crystal	space group	system	theory	remark	result
oxygen monovacancy in the near-interface region of nitrogen-incorporated SiO2 on the 4H-SiC polar faces	-	0.4 Å into the amorphous SiO2 from interface 1, the Si face, (0001), of 4H-SiC against nitrided SiO2, total charge 0, reaction: Si-Si + HCl → Si-Cl + H-Si	HSE06	one path at one site in one model; may include a change elsewhere in the stack; not checked against measurements	ΔE_IS vs. neutral site + HCl(g) 0.41 eV; energy at the top of the minimum-energy path relative to the unreacted neutral site and isolated HCl 1.27 eV; energy of the final state with respect to the neutral site plus free HCl -0.58 eV
interstitial metal atom, Ta, in a-SiN:H with hydrogen concentration of 20 at.%	-	charge state +3, averaged over the lowest-energy site in each cell	r2SCAN	this method missed its lab check; the glass is a bond-switching model	d_NN of Ta 1.88 Å
gallium nitride	-	Vac_Ga-Mg_Ga associate, total spin moment of 0 μB in the 0 charge state and 1 μB in the -1 charge state, with a metastable structure in the -1 charge state	r2SCAN + one-dimensional multiphonon theory with HSE06 coupling	the spin is unsure; a lower electronic state was found; other routes probably dominate; such values missed their lab check badly, and real capture can be far faster	direct multiphonon hole capture cross-section at 300 K, charge state -1 8.1e-17 cm²
Si dangling bond (backed by three O) near the interface of SiO2 on Si(001) under 1.5% biaxial compression	-	3.6 Å into the amorphous SiO2 from interface 2, total charge 0, reaction: Si• + H2 → Si-H + H	HISS	one path at one site in one model; an end point may not be fully relaxed; the same calculation in HSE06 missed its lab check	initial-state energy relative to the isolated neutral dangling bond and gas-phase H2 0.01 eV; transition-state energy, E_TS, with the bare neutral dangling bond and H2 in the gas phase as the energy zero 0.49 eV; final-state energy relative to the isolated neutral dangling bond and gas-phase H2 0.23 eV; reaction energy at infinite separation of reactants and products 0.22 eV
one In atom filling a monovacancy 2.5 Å beneath the Mo(111) surface	-	-	rev-vdW-DF2	-	signed vertical distance of In above the clean slab's top atoms -2.46 Å; deviation of the indium atom from the regular lattice position 0.01 Å; d_min(In–Mo) 2.71 Å; q_Bader(In) 0.00 e; Δr_max (host atoms) 0.25 Å
indium nitride	-	point defect Cd_In	r2SCAN	this charge state isn't settled	shortest Cd–N bond length, q = 0 2.23 Å; off-center distance of the Cd dopant, charge state 0 0.04 Å
reaction ScCp2Cl* → ScCp2* + Cl* on Al/Sc-terminated Al3Sc(111) precovered with 10.3 Sc per nm²	-	slab area 2.03 × 10⁻¹⁴ cm² per cell	r2SCAN+rVV10//rev-vdW-DF2	the same calculation in rev-vdW-DF2 missed its lab check on clean surfaces' barriers; may include the slab's own magnetism; the program warned about an electronic state	E_a,app (from the gas-phase reactant) -3.29 eV
monoclinic HfO2	P21/c	Nb on Hf's site, in its lowest form at each charge	DD-r2SCAN	the supercell may bias an open shell's anisotropy; not checked against measurements	strain derivative of the formation energy in charge state 0 under tensile biaxial strain in the (001) plane 38 meV/%; slope of defect formation energy vs. axial tensile strain, uniaxial stress in the [100] direction, q = 0 6 meV/%
magnesium aluminate spinel	-	point defect Sb_Al	r2SCAN with HSE06 band edges	a charge may not be stable; an unsure finite-size correction; the host's gap may be too narrow	trap level E_t − E_v (2-/3-) 6.91 eV; trap depth E_c − E_t (2-/3-) 0.27 eV; trap level E_t − E_v (3-/4-) 7.03 eV; trap depth E_c − E_t (3-/4-) 0.15 eV
initially bare 4H-SiC(11-20), after adsorbing 7.5 I per nm²	-	reaction 1/2 I2(g) → I(surface), 1.07 nm² cell	r2SCAN+rVV10	this method missed its lab check on metals	mean differential reaction energy over the range from zero to this coverage -1.18 eV; interval-averaged reaction energy (coverage from 3.7/nm² to the current coverage) -0.79 eV
gas-phase ligand exchange Rh(EtCp)(CO)2 + AlH3 → RhH(CO)2 + AlH2(EtCp)	-	-	r2SCAN-D4//ωB97X-D3(BJ)	not checked against measurements	singlet TS enthalpy at 298 K with respect to the isolated reactants (step 1 of 2) 6.3 kJ/mol
amorphous oxide of In and Zn in the atomic ratio 1:5	-	Zn atom (neighbours O at 1.85, 1.88 and 1.89 Å; nearest metal Zn at 2.88 Å; 2.35 Å from the defect) at an O vacancy (charge +2; the missing O was bonded to 1 In and 2 Zn; nearest metals In at 2.1 Å, Zn at 2.3 Å, Zn at 2.4 Å, Zn at 3.1 Å and Zn at 3.1 Å)	HSE06 ΔSCF on r2SCAN geometries	not checked against measurements; a learned potential made the glass; without the cell's charged background, about 0.2 eV higher per unit of positive charge	Zn 2p core-level binding energy shift relative to the Zn average in the defect-free film 0.51 eV
corundum (alumina)	-	point defect Co_i, charge +2, spin 3/2, about Ci symmetry, nucleus: Al with 6 O at 1.83 to 2.01 Å, 3.69 Å from the atom with the most spin, mean of 2 alike	r2SCAN on HSE06 geometries	the sign means little, as η is near 1	quadrupole coupling constant C_Q(²⁷Al) 2.41 MHz
orthorhombic dinickel silicide	Pnma	point defect Ta_Si, chemical potentials bounded by the elemental phases or spontaneous vacancy formation, competing compounds not considered	optB86b-vdW on r2SCAN geometries	not checked against measurements	solution energy of Ta under Ni-rich conditions, relative to bulk Ta -0.05 eV; solution energy of Ta under Si-rich conditions, relative to bulk Ta 1.56 eV
second transition state in the aqueous cleavage of the Si-F bond of Si(OH)3-F by water	-	2 further explicit waters, in pure water, associative path; at this point: 2 H transfers	B3LYP-D4/C-PCM	-	distance between the central Si and the leaving F 1.733 Å; magnitude of the imaginary vibrational frequency 491 1/cm
the aqueous conversion of [Fe(C2H4NO2)(OH)(H2O)3] (octahedral, quintet, ligand bound by 1 amine N and 1 carboxyl O) to [Fe(C2H4NO2)(OH)(H2O)2] (trigonal bipyramidal, quintet, ligand bound by 1 amine N and 1 carboxyl O)	-	balanced by liquid water; ligand, in any protonation state: glycinate	LC-ωPBE-D3(BJ)/SMD//B3LYP-D4 with no outer waters	not checked against measurements	ΔG° at 25 °C -8.4 kJ/mol